With DFT (r2SCAN), we obtain for zinc blende CuF a crystal density of 5.002 g/cm3, a mean NN distance of 2.072 Å, an a-axis lattice constant of 4.786 Å and a shortest interatomic distance involving Cu of 2.072 Å.